Q: What does r²SCAN give for Mn3CSb in R-3m?
A: The net magnetic moment is 0.00 μB per atom.